- rhombohedral KSbSe2 (space group R-3m): r2SCAN meta-GGA net magnetic moment μ 0.00 Bohr magnetons per atom
- hexagonal strontium nickel antimonide SrNiSb (space group P-6m2): r2SCAN meta-GGA net magnetic moment μ 0.00 Bohr magnetons per atom
- trigonal MgO6TeTi (space group P312): r2SCAN meta-GGA net magnetic moment μ 0.00 Bohr magnetons per atom
- tetragonal AsSiZr (space group P4/nmm): r2SCAN meta-GGA net magnetic moment μ 0.00 Bohr magnetons per atom
- wurtzite CuH: r2SCAN meta-GGA net magnetic moment μ 0.00 Bohr magnetons per atom
- trigonal palladium hafnium telluride PdHfTe2 (space group P3m1): r2SCAN+rVV10 net magnetic moment μ 0.00 Bohr magnetons per atom
- cubic ordered K0.75Na0.25H (space group Pm-3m): HSE06+D3 net magnetic moment μ 0.00 Bohr magnetons per atom
- monoclinic Br6GeMgRb2 (space group P21/c): r2SCAN+rVV10 net magnetic moment μ 0.00 Bohr magnetons per atom
- orthorhombic Hf-Mo-Al compound HfMoAl (space group Cmcm): r2SCAN meta-GGA net magnetic moment μ 0.00 Bohr magnetons per atom
- tetragonal Cl3NbO (space group P-421m): r2SCAN meta-GGA net magnetic moment μ 0.00 Bohr magnetons per atom
- GeBrF (space group Pnma): r2SCAN meta-GGA net magnetic moment μ 0.00 Bohr magnetons per atom
- tetragonal indium sulfide InS (space group I4/mcm): HSE06 hybrid DFT net magnetic moment μ 0.00 Bohr magnetons per atom